Q: What does LDA give for zinc germanide (ZnGe) in P1̄ (at the lattice parameters of AlGe)?
A: The electronic density of states near the Fermi level (within about 0.2 eV) is 0.493 states/eV per atom, the average Fermi velocity is 7.036 10⁵ m/s, the direction-averaged ωp is 6.420 eV and the directionally averaged resistivity–mean free path product is 10.26 10⁻¹⁶ Ω m².

Q: What does PBEsol give for the Nb-Ag compound Nb₂Ag in P4/nmm?
A: The electronic density of states near the Fermi level (within about 0.2 eV) is 0.832 states/eV per atom, the direction-averaged ωp is 4.662 eV, the ab-plane unscreened plasma frequency is 4.645 eV, the bare c-axis plasma frequency ωp,c is 4.697 eV, the directionally averaged resistivity–mean free path product is 11.02 10⁻¹⁶ Ω m² and the ρ0λ within the basal plane is 10.70 10⁻¹⁶ Ω m².

Task: estimate the BLYP result for barium strontium fluoride (BaSrF₂) in R3̄m ((0001) biaxial strain, ε = +3%).
Answer: electronic density of states near the Fermi level (within about 0.2 eV) 0.228 states/eV per atom, average Fermi velocity 2.988 10⁵ m/s, strain energy per atom 10.05 meV per atom and half-trace of the in-plane stress tensor (compression negative) 1.822 GPa

Q: What does WC give for Cu3Au-type PtCu₃ (under uniaxial strain of +2% in the [110] direction)?
A: The electronic density of states near the Fermi level (within about 0.2 eV) is 0.472 states/eV per atom and the average Fermi velocity is 5.658 10⁵ m/s.

Q: What does PBEsol give for the Sr-Rh-Al compound Sr₂Rh₃Al in R3̄m?
A: The electronic density of states near the Fermi level (within about 0.2 eV) is 0.466 states/eV per atom, the Voigt–Reuss–Hill shear modulus is 42.00 GPa, the Hill-averaged Young's modulus is 111.0 GPa, the elastic stiffness c11 is 172.9 GPa, the elastic stiffness c12 is 71.73 GPa and the elastic stiffness c13 is 67.11 GPa.

Q: What does OFR2 give for MoCrB2 in Amm2?
A: The electronic density of states near the Fermi level (within about 0.2 eV) is 0.560 states/eV per atom and the average Fermi velocity is 4.152 10⁵ m/s.

Task: estimate the optB86b-vdW result for tantalum vanadium tungsten carbide (Ta₃VW₂C₃) in P3m1.
Answer: electronic density of states near the Fermi level (within about 0.2 eV) 0.413 states/eV per atom

Task: estimate the LDA result for lanthanum palladium copper germanide (La₂PdCuGe₂) in P6̄m2.
Answer: electronic density of states near the Fermi level (within about 0.2 eV) 0.651 states/eV per atom

Q: What does r2SCAN give for ScSe in P63/mmc (on the lattice of ScTe)?
A: The electronic density of states near the Fermi level (within about 0.2 eV) is 0.823 states/eV per atom and the average Fermi velocity is 2.967 10⁵ m/s.

Task: estimate the HISS result for AgTaW2Mo4 in P4/mmm.
Answer: electronic density of states near the Fermi level (within about 0.2 eV) 0.457 states/eV per atom

Q: What does r2SCAN+SOC give for titanium copper germanide (Ti₂CuGe) in P4/mmm?
A: The electronic density of states near the Fermi level (within about 0.2 eV) is 0.908 states/eV per atom.

Q: What does r2SCAN give for the Sc-Rh compound Sc₃Rh₂ in P3̄m1 (at the lattice parameters of Sc₃Pt₂)?
A: The electronic density of states near the Fermi level (within about 0.2 eV) is 0.745 states/eV per atom, the direction-averaged ωp is 3.700 eV, the ab-plane unscreened plasma frequency is 3.317 eV, the bare c-axis plasma frequency ωp,c is 4.366 eV, the directionally averaged resistivity–mean free path product is 14.95 10⁻¹⁶ Ω m² and the ρ0λ within the basal plane is 19.06 10⁻¹⁶ Ω m².